Calculated properties

amorphous 1:3:2 indium-gallium-zinc oxide, O atom (bonded to 1 Ga and 3 Zn; 3.32 Å from the defect) at an O vacancy (charge +2; the missing O was bonded to 1 In, 1 Ga and 2 Zn; nearest metals In at 2.4 Å, Zn at 2.5 Å, Zn at 2.8 Å, Ga at 3.0 Å and Ga at 3.3 Å) / r2SCAN meta-GGA (remark: not checked against measurements; a learned potential made the glass; without the cell's charged background, about 0.2 eV higher per unit of positive charge; with the core hole its sign may differ) / initial-state O 1s core-level binding energy shift relative to the O average in the defect-free film: 0.23 eV / change in the atom's initial-state O 1s binding energy on introducing the defect: 0.04 eV
amorphous gallium zinc oxide with an atomic Ga:Zn ratio of 1:2, O atom (bonded to 3 Zn; 3.43 Å from the defect) at an O vacancy (charge +2; the missing O was bonded to 1 Ga and 2 Zn; nearest metals Zn at 2.1 Å, Ga at 2.5 Å, Zn at 2.5 Å, Ga at 2.6 Å and Ga at 3.7 Å) / r2SCAN meta-GGA (remark: not checked against measurements; a learned potential made the glass; without the cell's charged background, about 0.2 eV higher per unit of positive charge; with the core hole its sign may differ) / initial-state O 1s core-level binding energy shift relative to the O average in the defect-free film: -0.93 eV / change in the atom's initial-state O 1s binding energy on introducing the defect: -0.03 eV
amorphous InGaZnO<sub>4</sub> cooled from the melt at 270 K/ps, O atom (bonded to 2 In and 1 Ga; to 3 In and 1 Ga without the defect; 3.66 Å from the defect) at interstitial H (charge +1; as a hydroxyl; nearest metals Ga at 2.4 Å, Ga at 2.6 Å, In at 2.7 Å, In at 2.8 Å and Ga at 2.9 Å) / r2SCAN meta-GGA (remark: not checked against measurements; a learned potential made the glass; without the cell's charged background, about 0.2 eV higher per unit of positive charge; with the core hole its sign may differ) / initial-state O 1s core-level binding energy shift relative to the O average in the defect-free film: 0.50 eV / change in the atom's initial-state O 1s binding energy on introducing the defect: 0.28 eV
amorphous 4:2:3 indium-gallium-zinc oxide, O atom (bonded to 1 In and 2 Zn; 2.22 Å from the defect) at an O vacancy (charge +2; the missing O was bonded to 2 In and 2 Ga; nearest metals Ga at 2.3 Å, In at 2.3 Å, Ga at 2.6 Å, In at 2.6 Å and In at 3.4 Å) / r2SCAN meta-GGA (remark: not checked against measurements; a learned potential made the glass; without the cell's charged background, about 0.2 eV higher per unit of positive charge; with the core hole its sign may differ) / initial-state O 1s core-level binding energy shift relative to the O average in the defect-free film: -0.23 eV / change in the atom's initial-state O 1s binding energy on introducing the defect: 0.36 eV
amorphous Ga-Zn oxide (Ga:Zn = 2:1), O atom (bonded to 2 Ga and 1 Zn; 2.96 Å from the defect) at an O vacancy holding one H (charge +1; as H on metal; the missing O was bonded to 2 Ga and 1 Zn; nearest metals Ga at 1.8 Å, Zn at 2.0 Å, Ga at 2.5 Å, Zn at 3.1 Å and Ga at 3.3 Å) / r2SCAN meta-GGA (remark: not checked against measurements; a learned potential made the glass; without the cell's charged background, about 0.2 eV higher per unit of positive charge; with the core hole its sign may differ) / initial-state O 1s core-level binding energy shift relative to the O average in the defect-free film: 0.20 eV / change in the atom's initial-state O 1s binding energy on introducing the defect: 0.09 eV
amorphous indium zinc oxide with an atomic In:Zn ratio of 1:3, O atom (bonded to 2 In and 2 Zn; 3.56 Å from the defect) at interstitial H (charge +1; as a hydroxyl; nearest metals Zn at 2.1 Å, Zn at 2.4 Å, In at 2.6 Å, In at 2.7 Å and Zn at 2.7 Å) / r2SCAN meta-GGA (remark: not checked against measurements; a learned potential made the glass; includes a lasting rearrangement of the glass; without the cell's charged background, about 0.2 eV higher per unit of positive charge; with the core hole its sign may differ) / initial-state O 1s core-level binding energy shift relative to the O average in the defect-free film: -0.02 eV / change in the atom's initial-state O 1s binding energy on introducing the defect: -0.18 eV
amorphous In-Ga-Zn oxide (In:Ga:Zn = 3:1:1), O atom (bonded to 2 In and 1 Ga; 3.03 Å from the defect) at interstitial H (charge -1; as a hydroxyl; nearest metals In at 2.6 Å, In at 2.6 Å, In at 3.2 Å, Ga at 3.3 Å and Zn at 3.7 Å) / r2SCAN meta-GGA (remark: not checked against measurements; a learned potential made the glass; metals trap two of the electrons, and in HSE06 such forms are almost never as stable as charge +1; without the cell's charged background, about 0.2 eV higher per unit of positive charge; with the core hole its sign may differ) / initial-state O 1s core-level binding energy shift relative to the O average in the defect-free film: -0.29 eV / change in the atom's initial-state O 1s binding energy on introducing the defect: -0.43 eV
amorphous indium gallium oxide with an atomic In:Ga ratio of 2:1, O atom (bonded to 1 In and 3 Ga; 2.69 Å from the defect) at interstitial H (charge +1; as a hydroxyl; nearest metals Ga at 2.5 Å, Ga at 2.6 Å, In at 2.7 Å, In at 2.8 Å and In at 2.9 Å) / r2SCAN meta-GGA (remark: not checked against measurements; a learned potential made the glass; without the cell's charged background, about 0.2 eV higher per unit of positive charge; with the core hole its sign may differ) / initial-state O 1s core-level binding energy shift relative to the O average in the defect-free film: 0.46 eV / change in the atom's initial-state O 1s binding energy on introducing the defect: -0.01 eV
amorphous In2O3, O atom (of a hydroxyl; neighbours In at 2.31 Å (which has 6 O), In at 2.32 Å (6 O), In at 2.49 Å (6 O); H at 0.970 Å; 0.97 Å from the defect) at interstitial H (charge -1; as a hydroxyl; nearest metals In at 2.6 Å, In at 2.7 Å, In at 2.7 Å, In at 2.8 Å and In at 2.9 Å) / r2SCAN meta-GGA (remark: not checked against measurements; a learned potential made the glass; it may ionize in a larger cell; metals trap two of the electrons, and in HSE06 such forms are almost never as stable as charge +1; without the cell's charged background, about 0.2 eV higher per unit of positive charge; with the core hole its sign may differ) / initial-state O 1s core-level binding energy shift relative to the O average in the defect-free film: 0.73 eV / change in the atom's initial-state O 1s binding energy on introducing the defect: 0.96 eV
amorphous Ga-Zn oxide (Ga:Zn = 1:5), O atom (bonded to 1 Ga and 3 Zn; 2.55 Å from the defect) at interstitial H (charge +1; as a hydroxyl; nearest metals Zn at 2.4 Å, Zn at 2.6 Å, Zn at 2.6 Å, Zn at 2.6 Å and Zn at 2.7 Å) / r2SCAN meta-GGA (remark: not checked against measurements; a learned potential made the glass; without the cell's charged background, about 0.2 eV higher per unit of positive charge; with the core hole its sign may differ) / initial-state O 1s core-level binding energy shift relative to the O average in the defect-free film: 0.22 eV / change in the atom's initial-state O 1s binding energy on introducing the defect: -0.03 eV
amorphous 1:1:2 indium-gallium-zinc oxide, O atom (bonded to 2 Ga and 1 Zn; 3.24 Å from the defect) at an O vacancy (charge +2; the missing O was bonded to 2 Ga and 1 Zn; nearest metals Zn at 1.9 Å, Ga at 2.2 Å, Zn at 2.5 Å, Zn at 2.6 Å and Ga at 2.9 Å) / r2SCAN meta-GGA (remark: not checked against measurements; a learned potential made the glass; includes a lasting rearrangement of the glass; without the cell's charged background, about 0.2 eV higher per unit of positive charge; with the core hole its sign may differ) / initial-state O 1s core-level binding energy shift relative to the O average in the defect-free film: 0.07 eV / change in the atom's initial-state O 1s binding energy on introducing the defect: 0.31 eV
amorphous indium zinc oxide with an atomic In:Zn ratio of 1:2, O atom (neighbours Zn at 1.94 Å (which has 4 O), Zn at 1.97 Å (4 O), Zn at 2.07 Å (4 O), In at 2.14 Å (6 O)), pristine, quenched model 2 / r2SCAN meta-GGA (remark: not checked against measurements; a learned potential made the glass) / initial-state O 1s core-level binding energy shift relative to the O average in the defect-free film: 0.44 eV
amorphous 10:1:1 indium-gallium-zinc oxide, O atom (neighbours In at 2.13 Å (which has 5 O), In at 2.16 Å (5 O), In at 2.28 Å (6 O), In at 2.42 Å (5 O); 2.72 Å from the defect) at an O vacancy (charge 0; the missing O was bonded to 4 In; nearest metals In at 1.9 Å, In at 2.1 Å, In at 2.3 Å, In at 2.3 Å and In at 3.4 Å) / r2SCAN meta-GGA (remark: not checked against measurements; a learned potential made the glass; with the core hole its sign may differ) / initial-state O 1s core-level binding energy shift relative to the O average in the defect-free film: 0.43 eV / change in the atom's initial-state O 1s binding energy on introducing the defect: 0.43 eV
amorphous 3:1:2 indium-gallium-zinc oxide, O atom (bonded to 2 In and 1 Ga; 3.98 Å from the defect) at interstitial H (charge -1; as a hydroxyl; nearest metals Zn at 2.3 Å, Ga at 2.4 Å, Zn at 2.7 Å, In at 2.8 Å and Ga at 2.8 Å) / r2SCAN meta-GGA (remark: not checked against measurements; a learned potential made the glass; it may ionize in a larger cell; metals trap two of the electrons, and in HSE06 such forms are almost never as stable as charge +1; includes a lasting rearrangement of the glass; without the cell's charged background, about 0.2 eV higher per unit of positive charge; with the core hole its sign may differ) / initial-state O 1s core-level binding energy shift relative to the O average in the defect-free film: -0.59 eV / change in the atom's initial-state O 1s binding energy on introducing the defect: -0.19 eV
amorphous indium gallium oxide with an atomic In:Ga ratio of 1:1, O atom (neighbours Ga at 1.89 Å (which has 4 O), Ga at 1.92 Å (5 O), Ga at 2.08 Å (5 O), In at 2.30 Å (6 O); 2.45 Å from the defect) at an O vacancy holding two H (charge 0; as two H on metals; the missing O was bonded to 1 In and 2 Ga; nearest metals Ga at 1.9 Å, Ga at 2.0 Å, In at 2.2 Å, In at 3.2 Å and Ga at 3.2 Å) / r2SCAN meta-GGA (remark: not checked against measurements; a learned potential made the glass; with the core hole its sign may differ) / initial-state O 1s core-level binding energy shift relative to the O average in the defect-free film: 0.42 eV / change in the atom's initial-state O 1s binding energy on introducing the defect: 0.33 eV
amorphous 2:1:2 indium-gallium-zinc oxide, O atom (bonded to 3 In and 1 Zn; 2.59 Å from the defect) at interstitial H (charge +1; as a hydroxyl; nearest metals Zn at 2.4 Å, In at 2.5 Å, Ga at 2.5 Å, Ga at 2.5 Å and Zn at 2.6 Å) / r2SCAN meta-GGA (remark: not checked against measurements; a learned potential made the glass; without the cell's charged background, about 0.2 eV higher per unit of positive charge; with the core hole its sign may differ) / initial-state O 1s core-level binding energy shift relative to the O average in the defect-free film: 0.01 eV / change in the atom's initial-state O 1s binding energy on introducing the defect: 0.01 eV